reaction Ru(acac)3* → Ru(acac)2* + acac* on Al-terminated RuAl(100) precovered with 1.9 CH3CH(CH2)CH3 per nm², 1.61 nm² cell, acac: acetylacetonate / r²SCAN+rVV10//rev-vdW-DF2 (remark: the same calculation in rev-vdW-DF2 missed its lab check on clean surfaces' barriers; a lower path may have been missed; no saddle, and the path may rise further) / energy of the proposed path's top above the adsorbed reactant: 0.70 eV
the reaction SiH3SiH2SiH2* → SiH2SiH2* + SiH3* on Co/Si-terminated CoSi2(110) / optB88-vdW//rev-vdW-DF2 (remark: the same calculation in rev-vdW-DF2 missed its lab check; a bond is so stretched that an adsorbate may be little more than its pieces; the barrier may be far too high, as the path may not begin at the reactant's lowest pose; no saddle, as the path falls straight to the products) / energy of the proposed path's top above the adsorbed reactant: 0.39 eV